DFT results

transition-state theory on HSE06-D3(BJ)//r2SCAN+rVV10 gives the reaction O-H* + GaMe3 → O-GaMe2* + CH4 (first ligand exchange) on Si(100)-(2×1) with 0.5 ML OH and 0.5 ML H, one of each per dimer, every OH on the same side of the dimer row (surface cell area 1.18 nm²) (remark: r2SCAN+rVV10 missed its lab check on barriers) a log₁₀ of the first-order rate constant for reaction from the adsorbed state, in s⁻¹, at 300 °C of 6.0 and a log₁₀ of the first-order rate constant for reaction from the adsorbed state, in s⁻¹, at 400 °C of 7.1.
transition-state theory on rev-vdW-DF2//r2SCAN+rVV10 gives the etch step (*O)3Si(CH3) + HF(g) + NH3(g) → (*O)2SiF(CH3) + *OH + NH3(g) (HF breaking the Si-O back bond, with NH3 as the proton's relay) on a-SiO2 with 4.1 Si-CH3 groups/nm² (at the Si atom initially coordinated to three O at 1.61, 1.64 and 1.66 Å and one C at 1.84 Å, breaking the 1.66 Å bond, 1.45 nm² supercell) (remark: r2SCAN+rVV10 missed its lab check on barriers; may include the release of crowding strain; one patch of a glass that a learned potential made; one site of one small amorphous model) a base-10 logarithm of the first-order rate constant in s⁻¹ for reaction of the adsorbed reactant at 25 °C of 5.9, a base-10 logarithm of the first-order rate constant in s⁻¹ for reaction of the adsorbed reactant at 250 °C of 8.4 and a base-10 logarithm of the first-order rate constant in s⁻¹ for reaction of the adsorbed reactant at 600 °C of 9.6.
transition-state theory on HSE06-D3(BJ)//r2SCAN+rVV10 gives the reaction O-H* + MoO2Cl2 → O-MoO2Cl* + HCl (first ligand exchange) on Si0.5Ge0.5(100), with OH on each dimer's Si and H on its Ge, on alternate sides of the row (surface cell area 1.22 nm²) (remark: r2SCAN+rVV10 missed its lab check on barriers; one random arrangement of the alloy) a log₁₀ of the first-order rate constant for reaction from the adsorbed state, in s⁻¹, at 400 °C of 8.6.